Al(CH3CH)(C2H5)2 + CH4 abstraction channel of the gas-phase Al(C2H5)3 + CH3 reaction
functional: transition-state theory with Eckart tunneling on PBE0-D3(BJ)//ωB97X-D3(BJ)
log₁₀ of the rate coefficient in cm³ molecule⁻¹ s⁻¹ at 100 °C in the high-pressure limit: -14.9
log₁₀ of the rate coefficient in cm³ molecule⁻¹ s⁻¹ at 200 °C in the high-pressure limit: -14.5
log₁₀ of the rate coefficient in cm³ molecule⁻¹ s⁻¹ at 300 °C in the high-pressure limit: -14.1
log₁₀ of the rate coefficient in cm³ molecule⁻¹ s⁻¹ at 400 °C in the high-pressure limit: -13.8

the gas-phase ligand exchange Si(CH3)3(N(CH3)2) + SiH2Cl2 → SiCl(CH3)3 + SiH2ClN(CH3)2
functional: transition-state theory with Eckart tunneling on ωB97M-V//ωB97X-D3(BJ)
remark: not checked against measurements
log₁₀ of the rate coefficient in cm³ molecule⁻¹ s⁻¹ at 100 °C in the high-pressure limit: -28.2
log₁₀ of the rate coefficient in cm³ molecule⁻¹ s⁻¹ at 200 °C in the high-pressure limit: -25.8
log₁₀ of the rate coefficient in cm³ molecule⁻¹ s⁻¹ at 300 °C in the high-pressure limit: -24.2
log₁₀ of the rate coefficient in cm³ molecule⁻¹ s⁻¹ at 400 °C in the high-pressure limit: -23.0

gas-phase reaction Hf(CH3O)3Cp + SiH3NHSiH3 → Hf(N(SiH3)2)(CH3O)3 + CpH, second reactant: a molecular model of an imide bridge; surface modeled: silicon nitride
functional: transition-state theory with Eckart tunneling on PBE0-D3(BJ)//ωB97X-D3(BJ)
remark: not checked against measurements
log₁₀ of the rate coefficient in cm³ molecule⁻¹ s⁻¹ at 100 °C in the high-pressure limit: -28.8
log₁₀ of the rate coefficient in cm³ molecule⁻¹ s⁻¹ at 200 °C in the high-pressure limit: -26.2
log₁₀ of the rate coefficient in cm³ molecule⁻¹ s⁻¹ at 300 °C in the high-pressure limit: -24.5
log₁₀ of the rate coefficient in cm³ molecule⁻¹ s⁻¹ at 400 °C in the high-pressure limit: -23.3

oxidative addition reaction Ru(CO)3 + CH4 → RuH(CH3)(CO)3 in the gas phase
functional: transition-state theory with Eckart tunneling on PW6B95-D3(BJ)//ωB97X-D3(BJ)
remark: the same calculation in ωB97M-V missed its lab check on rates; part of the path wasn't followed, so the barrier may be higher; overstated, as the saddle lies below the reactants; may be far slower at low pressure
log₁₀ of the rate coefficient in cm³ molecule⁻¹ s⁻¹ at 100 °C in the high-pressure limit: -14.3
log₁₀ of the rate coefficient in cm³ molecule⁻¹ s⁻¹ at 200 °C in the high-pressure limit: -14.1
log₁₀ of the rate coefficient in cm³ molecule⁻¹ s⁻¹ at 300 °C in the high-pressure limit: -13.9
log₁₀ of the rate coefficient in cm³ molecule⁻¹ s⁻¹ at 400 °C in the high-pressure limit: -13.7

MoOCl4 + H2 → MoH(OH)Cl4 (addition, gas phase)
functional: transition-state theory with Eckart tunneling on r2SCAN-D4//ωB97X-D3(BJ)
remark: not checked against measurements; may be far slower at low pressure
log₁₀ of the rate coefficient in cm³ molecule⁻¹ s⁻¹ at 100 °C in the high-pressure limit: -39.9
log₁₀ of the rate coefficient in cm³ molecule⁻¹ s⁻¹ at 200 °C in the high-pressure limit: -34.4
log₁₀ of the rate coefficient in cm³ molecule⁻¹ s⁻¹ at 300 °C in the high-pressure limit: -30.6
log₁₀ of the rate coefficient in cm³ molecule⁻¹ s⁻¹ at 400 °C in the high-pressure limit: -27.8

gas-phase abstraction from TiCl4 by atomic hydrogen to form TiCl3 and HCl
functional: transition-state theory with Eckart tunneling on PW6B95-D3(BJ)//ωB97X-D3(BJ)
remark: not checked against measurements
log₁₀ of the rate coefficient in cm³ molecule⁻¹ s⁻¹ at 100 °C in the high-pressure limit: -12.4
log₁₀ of the rate coefficient in cm³ molecule⁻¹ s⁻¹ at 200 °C in the high-pressure limit: -11.9
log₁₀ of the rate coefficient in cm³ molecule⁻¹ s⁻¹ at 300 °C in the high-pressure limit: -11.5
log₁₀ of the rate coefficient in cm³ molecule⁻¹ s⁻¹ at 400 °C in the high-pressure limit: -11.1

reaction of CuI with SiH4 to form Cu(SiH3) and HI in the gas phase
functional: transition-state theory with Eckart tunneling on ωB97M-V//ωB97X-D3(BJ)
remark: not checked against measurements
log₁₀ of the rate coefficient in cm³ molecule⁻¹ s⁻¹ at 100 °C in the high-pressure limit: -25.1
log₁₀ of the rate coefficient in cm³ molecule⁻¹ s⁻¹ at 200 °C in the high-pressure limit: -22.2
log₁₀ of the rate coefficient in cm³ molecule⁻¹ s⁻¹ at 300 °C in the high-pressure limit: -20.3
log₁₀ of the rate coefficient in cm³ molecule⁻¹ s⁻¹ at 400 °C in the high-pressure limit: -18.9

protolytic ligand substitution of NbF5(g) with HN(CH3)2(g) that produces Nb(N(CH3)2)F4(g) and releases HF(g)
functional: transition-state theory with Eckart tunneling on PBE0-D3(BJ)//ωB97X-D3(BJ)
remark: the same calculation in ωB97M-V missed its lab check on rates; the pair may be trapped as a complex
log₁₀ of the rate coefficient in cm³ molecule⁻¹ s⁻¹ at 100 °C in the high-pressure limit: -19.6
log₁₀ of the rate coefficient in cm³ molecule⁻¹ s⁻¹ at 200 °C in the high-pressure limit: -18.3
log₁₀ of the rate coefficient in cm³ molecule⁻¹ s⁻¹ at 300 °C in the high-pressure limit: -17.4
log₁₀ of the rate coefficient in cm³ molecule⁻¹ s⁻¹ at 400 °C in the high-pressure limit: -16.7

gas-phase reaction HfCpCl3 + Si(OOH)(OSiH3)3 → Hf(OOSi(OSiH3)3)CpCl2 + HCl, second reactant: a molecular model of a hydroperoxide; surface modeled: silica
functional: transition-state theory with Eckart tunneling on ωB97M-V//ωB97X-D3(BJ)
remark: not checked against measurements; another of the model's groups binds in the highest saddle, which may lie too low; overstated, as the saddle lies below the reactants
log₁₀ of the rate coefficient in cm³ molecule⁻¹ s⁻¹ at 100 °C in the high-pressure limit: -15.9
log₁₀ of the rate coefficient in cm³ molecule⁻¹ s⁻¹ at 200 °C in the high-pressure limit: -16.4
log₁₀ of the rate coefficient in cm³ molecule⁻¹ s⁻¹ at 300 °C in the high-pressure limit: -16.6
log₁₀ of the rate coefficient in cm³ molecule⁻¹ s⁻¹ at 400 °C in the high-pressure limit: -16.8

the gas-phase ligand exchange NbCl5 + AlH3 → NbHCl4 + AlH2Cl
functional: transition-state theory with Eckart tunneling on r2SCAN-D4//ωB97X-D3(BJ)
remark: not checked against measurements; in ωB97M-V at 300 °C it's limited by collisions, so only an upper bound; overstated, as the saddle lies below the reactants
log₁₀ of the rate coefficient in cm³ molecule⁻¹ s⁻¹ at 100 °C in the high-pressure limit: -9.4
log₁₀ of the rate coefficient in cm³ molecule⁻¹ s⁻¹ at 200 °C in the high-pressure limit: -9.3
log₁₀ of the rate coefficient in cm³ molecule⁻¹ s⁻¹ at 300 °C in the high-pressure limit: -9.3
log₁₀ of the rate coefficient in cm³ molecule⁻¹ s⁻¹ at 400 °C in the high-pressure limit: -9.2

MoO2Cl + SiCl4 abstraction channel of the gas-phase MoO2Cl2 + SiCl3 reaction
functional: transition-state theory with Eckart tunneling on ωB97M-V//ωB97X-D3(BJ)
remark: not checked against measurements; overstated, as the saddle lies below the reactants
log₁₀ of the rate coefficient in cm³ molecule⁻¹ s⁻¹ at 100 °C in the high-pressure limit: -14.7
log₁₀ of the rate coefficient in cm³ molecule⁻¹ s⁻¹ at 200 °C in the high-pressure limit: -14.8
log₁₀ of the rate coefficient in cm³ molecule⁻¹ s⁻¹ at 300 °C in the high-pressure limit: -14.9
log₁₀ of the rate coefficient in cm³ molecule⁻¹ s⁻¹ at 400 °C in the high-pressure limit: -15.0

the gas-phase oxidative addition Pt(CH3)2(CO) + Si2H6 → Pt(SiH3)2(CH3)2(CO)
functional: transition-state theory with Eckart tunneling on PW6B95-D3(BJ)//ωB97X-D3(BJ)
remark: the same calculation in ωB97M-V missed its lab check on rates; overstated, as the saddle lies below the reactants; may be far slower at low pressure
log₁₀ of the rate coefficient in cm³ molecule⁻¹ s⁻¹ at 100 °C in the high-pressure limit: -9.5
log₁₀ of the rate coefficient in cm³ molecule⁻¹ s⁻¹ at 200 °C in the high-pressure limit: -10.0
log₁₀ of the rate coefficient in cm³ molecule⁻¹ s⁻¹ at 300 °C in the high-pressure limit: -10.7
log₁₀ of the rate coefficient in cm³ molecule⁻¹ s⁻¹ at 400 °C in the high-pressure limit: -11.2